First-principles data

[harmonic transition-state theory on rev-vdW-DF2] formation of N(CH3)2* and NH2* from (CH3)2NNH2* on molybdenum (110) precovered with (CH3)3CN at an areal density of 2.9 × 10¹⁴ cm⁻², 1.75 nm² surface supercell (remark: this method missed its lab check on clean surfaces' barriers; may be too fast, as any rise to the separated fragments isn't counted): log10 k_fwd (s⁻¹) at 200 °C = 9.2, log10 k_fwd (s⁻¹) at 300 °C = 9.7, log10 k_fwd (s⁻¹) at 400 °C = 10.1
[harmonic transition-state theory on rev-vdW-DF2] elementary step CH3NC(CH3)(O)NCH2* + * → CH3NC(CH3)O* + CH2N* on Co(0001) (remark: this method missed its lab check on barriers): log10 k_fwd (s⁻¹) at 200 °C = 11.3, log10 k_fwd (s⁻¹) at 300 °C = 11.7, log10 k_fwd (s⁻¹) at 400 °C = 12.0, log10 of the reverse rate constant in s⁻¹ at 300 °C, per site at unit coverages = -1.5